Simulation summary

[r²SCAN+rVV10] Sc3Mg2Tc in P-3m1, (10-11) surface: E_surf = 1.37 J/m2
[DFT-LDA] tetragonal pentatungsten trisilicide, (001)-oriented surface: E_surf = 2.67 J/m2